[LDA (VWN)] CoAuSn8 (C222), -3% uniaxial strain along [100]: mean density of states in a window of roughly ±0.2 eV centred on E_F = 0.407 states/eV per atom
[DFT (PBE)] lanthanum iridium gallium antimonide (La2Ir2Ga3Sb3) (Cm), +1% equibiaxial strain in (001): mean density of states in a window of roughly ±0.2 eV centred on E_F = 0.352 states/eV per atom, E_strained − E_unstrained = 1.608 meV/atom, average in-plane stress (tensile positive) = 1.218 GPa
[vdW-DF] Hf2ZrS5Te (P3m1): mean density of states in a window of roughly ±0.2 eV centred on E_F = 0.155 states/eV per atom
[SCAN] zirconium tin selenide (ZrSnSe4) (P2/m): mean density of states in a window of roughly ±0.2 eV centred on E_F = 0.191 states/eV per atom
[DFT (LDA)] intermetallic AgCu5Sn2 (Pmm2), +1.6% equibiaxial strain in (001), other strain components zero: mean density of states in a window of roughly ±0.2 eV centred on E_F = 0.252 states/eV per atom
[DFT (PBE)] intermetallic Co3Au3Al2 (Fmmm): mean density of states in a window of roughly ±0.2 eV centred on E_F = 0.840 states/eV per atom, degree of spin polarisation around E_F = -68.04 %, largest atomic spin magnetic moment = 1.215 μB
[DFT (PBEsol)] intermetallic CuSn4 (Ccce): mean density of states in a window of roughly ±0.2 eV centred on E_F = 0.466 states/eV per atom
[DFT (PBEsol)] lanthanum palladium germanide (LaPd2Ge3) (P6/mmm): mean density of states in a window of roughly ±0.2 eV centred on E_F = 0.408 states/eV per atom
[DFT (PBEsol)] tantalum niobium molybdenum phosphide (TaNbMo2P4) (Pmm2): mean density of states in a window of roughly ±0.2 eV centred on E_F = 0.421 states/eV per atom
[LAK] CaCu5-type GdCo5, ε_[0001] = -3%, uniaxial: mean density of states in a window of roughly ±0.2 eV centred on E_F = 1.152 states/eV per atom, degree of spin polarisation around E_F = -67.55 %, largest atomic spin magnetic moment = 6.531 μB
[TPSS] L12 PtNi3 (Pm-3m), at 2 GPa: mean density of states in a window of roughly ±0.2 eV centred on E_F = 1.471 states/eV per atom, average electron speed at the Fermi level = 2.669 10⁵ m/s, degree of spin polarisation around E_F = -65.82 %, largest atomic spin magnetic moment = 0.725 μB
[PBE+SOC] tetragonal MoGe2: mean density of states in a window of roughly ±0.2 eV centred on E_F = 0.253 states/eV per atom, average electron speed at the Fermi level = 3.857 10⁵ m/s
[DFT (PBE)] TaNbAsP (Imm2), -3% equibiaxial strain in (001), other strain components zero: mean density of states in a window of roughly ±0.2 eV centred on E_F = 0.137 states/eV per atom, E_strained − E_unstrained = 47.79 meV/atom, average in-plane stress (tensile positive) = -16.05 GPa
[WC] intermetallic Ni2MnTl (Fm-3m): mean density of states in a window of roughly ±0.2 eV centred on E_F = 0.678 states/eV per atom, average electron speed at the Fermi level = 4.627 10⁵ m/s, degree of spin polarisation around E_F = -33.75 %, largest atomic spin magnetic moment = 3.561 μB
[DFT (LDA)] SnSi3C2Ge2 (Pmm2), -1.5% uniaxial strain along [010]: mean density of states in a window of roughly ±0.2 eV centred on E_F = 0.247 states/eV per atom
[DFT (PBE)] intermetallic Na4MgAu (I422), -1.5% equibiaxial strain in (110): mean density of states in a window of roughly ±0.2 eV centred on E_F = 0.390 states/eV per atom, E_strained − E_unstrained = 1.692 meV/atom, average in-plane stress (tensile positive) = -0.687 GPa
[DFT (PBE)] intermetallic Fe2PtPd2Ni3 (Pmm2), in the unit cell of Fe2CoPd2Ni3: mean density of states in a window of roughly ±0.2 eV centred on E_F = 0.817 states/eV per atom, degree of spin polarisation around E_F = -63.13 %, largest atomic spin magnetic moment = 3.081 μB
[SCAN] aluminum selenide (Al4Se3) (R-3m): mean density of states in a window of roughly ±0.2 eV centred on E_F = 0.344 states/eV per atom
[DFT (PBEsol)] intermetallic NiAl (R-3m), +4.5% equibiaxial strain in (0001), other strain components zero: mean density of states in a window of roughly ±0.2 eV centred on E_F = 0.409 states/eV per atom, average electron speed at the Fermi level = 6.413 10⁵ m/s, E_strained − E_unstrained = 46.08 meV/atom, average in-plane stress (tensile positive) = 12.19 GPa
[DFT (PBE)] intermetallic Zn5Sn (R32), in the unit cell of Au5Sn: mean density of states in a window of roughly ±0.2 eV centred on E_F = 0.382 states/eV per atom
[DFT (LDA)] copper tin oxide (CuSnO2) (P4mm) (remark: doubtful: it relaxed to a cell whose proportions differ from the given one's by over 8%): mean density of states in a window of roughly ±0.2 eV centred on E_F = 0.469 states/eV per atom, average electron speed at the Fermi level = 3.322 10⁵ m/s, arithmetic mean of the Voigt and Reuss shear moduli = 27.02 GPa, Hill Young's modulus E_H = 70.53 GPa, stiffness matrix element C11 = 199.5 GPa, stiffness matrix element C12 = 102.4 GPa
[LAK] CdFeO2 (P4/mmm), at 4.5 GPa: mean density of states in a window of roughly ±0.2 eV centred on E_F = 0.244 states/eV per atom, average electron speed at the Fermi level = 4.226 10⁵ m/s, degree of spin polarisation around E_F = -54.34 %, largest atomic spin magnetic moment = 3.532 μB
[DFT (r2SCAN)] intermetallic LuCoGa5 (P4/mmm): mean density of states in a window of roughly ±0.2 eV centred on E_F = 0.268 states/eV per atom
[DFT (PBE)] Ti2Mo2CN (I-4m2), -1.2% equibiaxial strain in (100): mean density of states in a window of roughly ±0.2 eV centred on E_F = 0.813 states/eV per atom, E_strained − E_unstrained = 4.165 meV/atom, average in-plane stress (tensile positive) = -4.400 GPa